Computed values

* NbMoVCrC2 (P4mm): HSEsol (remark: without LO-TO splitting) highest optical phonon frequency at Γ 730 cm⁻¹
* CsAgBr₂ (P4/nmm): PBEsol (remark: without LO-TO splitting) highest optical phonon frequency at Γ 164 cm⁻¹
* Bi₂O₂Te (I4/mmm), +1% uniaxial strain along [001]: HSE06 (remark: without LO-TO splitting) highest optical phonon frequency at Γ 400 cm⁻¹
* Ag₂MgGeTe₄ (I4̄2m), on the lattice of K2MgGeTe4: r2SCAN (remark: without LO-TO splitting) highest optical phonon frequency at Γ 239 cm⁻¹